DFT results

beta-SiC, Hf-on-C substitution, neutral, Hf relaxed off the site, like an interstitial beside a vacancy, 1e20 defects/cm³; PBEsol (partly with r2SCAN force constants) + T-matrix and Boltzmann transport (remark: the same calculation in r2SCAN missed its lab check; may not be converged in the phonon mesh; from a small supercell, whose images affect the defect strongly); drop in κ_lat at room temperature 77 %; Δ(1/κ) at room temperature 6.8 m K/kW